Q: What does vdW-DF-cx give for Ti4Ir (space group I4/m)?
A: The DOS within ~0.2 eV of EF is 1.306 states/eV per atom.

Q: What does HSE06+D3 give for BeS (space group P-3m1) (-1% biaxial strain in the (0001) plane)?
A: The volume per atom is 15.5 A^3/atom.

Task: estimate the DFT-PBEsol result for ZrTiCu (space group P4/mmm).
Answer: elastic tensor component C33 159.9 GPa, elastic tensor component C44 77.37 GPa, unscreened plasma energy averaged over polarisation directions 3.113 eV, ħω_p,ab 3.353 eV, ħω_p,c 2.568 eV and bulk resistivity × MFP, directional mean 17.97 10⁻¹⁶ Ω m²

Task: estimate the SevenNet-0 (machine-learned potential) result for HIOSr (space group P63mc).
Answer: B0 31 GPa

Task: estimate the DFT-PBEsol result for La4Ni3PtSi4 (space group C2).
Answer: volume per atom 20.2 A^3/atom

Q: What does MACE-MPA-0 (machine-learned potential) give for CuN4Zr3 (space group I4/mmm) (remark: without LO-TO splitting)?
A: The ω_max(Γ) is 344 cm^-1.

Q: What does HSE03 give for GePb2Sn (space group P3m1) (-1.6% biaxial strain in the (0001) plane)?
A: The DOS within ~0.2 eV of EF is 0.130 states/eV per atom and the half-trace of the in-plane stress tensor (compression negative) is -1.379 GPa.

Task: estimate the PBEsol0 result for YInO3 (space group Pna21).
Answer: theoretical minimum direct band gap 4.862 eV

Q: What does DFT-r2SCAN give for hcp cadmium metal (-2.25% uniaxial strain along [11-20]) (remark: without LO-TO splitting)?
A: The ω_max(Γ) is 69 cm^-1.

Q: What does DFT-PBEsol give for F6GaMn (space group R-3)?
A: The volume per atom is 12.5 A^3/atom.

Experiment gives unstrained As2Se3 (phase not stated) a smallest direct gap of 2.0 eV (single crystal, 300 K, optical absorption).
Task: estimate the HSE06+D3 result for As2Se3 (arsenic selenide) (space group P-3m1) (+2.4% biaxial strain in the (0001) plane).
Answer: theoretical minimum direct band gap 0.926 eV, total energy per atom referenced to zero strain 10.48 meV/atom and half-trace of the in-plane stress tensor (compression negative) 2.959 GPa

Task: estimate the PBEsol+D3(BJ) result for Cs2KCuF6 (space group Fm-3m) (-1.6% biaxial strain in the (111) plane).
Answer: magnetic moment per atom 0.20 μB per atom

Task: estimate the DFT-HSE06 result for Pb7Se8Sn (space group Fm-3m).
Answer: theoretical minimum direct band gap 0.334 eV

Q: What does DFT-HSE06 give for As4BeGe2Zn (space group I-4) (+6.75% shear strain between [100] and [001])?
A: The theoretical energy gap is 0.85 eV.

Task: estimate the DFT-PBEsol result for LaNiPdZn (space group R3m).
Answer: ΘD (elastic) 249.9 K

Q: What does vdW-DF give for PtRhTiZn (space group I-4m2)?
A: The volume per atom is 15.2 A^3/atom.

Q: What does DFT-PBEsol give for Al4Nb5TiW2 (space group I4mm) (+3.6% shear strain between [110] and [001]) (remark: without LO-TO splitting)?
A: The ω_max(Γ) is 337 cm^-1.

Q: What does DFT-r2SCAN give for PdSbSr (space group P-6m2)?
A: The ρ is 6.451 g cm⁻³, the mean NN distance is 2.912 Å, the a is 4.564 Å, the cell length c is 4.506 Å and the average distance from the Pd site to its 3 nearest neighbors is 2.635 Å.

Task: estimate the GW (G₀W₀@r2SCAN) result for PbTa2O6 (lead metatantalate) (space group C2/m).
Answer: theoretical energy gap 4.75 eV

Q: What does DFT-PBEsol give for GaPSi (space group R3m) (remark: without LO-TO splitting)?
A: The ω_max(Γ) is 501 cm^-1.

Q: What does DFT-HSE06 give for KRb3Ag4Se4 (space group I4mm)?
A: The a is 6.544 Å, the cell length c is 15.80 Å, the ρ is 5.120 g cm⁻³, the mean NN distance is 3.017 Å, the shortest K–X distance (X in the first shell) is 3.390 Å and the longest K bond length in the first coordination shell is 3.438 Å.

Q: What does r2SCAN+SOC give for C7Ge4Si (space group P3m1)?
A: The DOS within ~0.4 eV of EF is 0.102 states/eV per atom.

Q: What does WC give for L12 Pt3Sn (space group Pm-3m) (+2% biaxial strain in the (001) plane)?
A: The DOS within ~0.2 eV of EF is 0.287 states/eV per atom and the average vF is 3.299 10⁵ m/s.

Q: What does DFT-PBEsol give for Mg3Hg4S5Se2 (space group R3m)?
A: The frequency of the lowest Γ-point optical mode (negative values denote imaginary frequencies) is 16.97 cm^-1.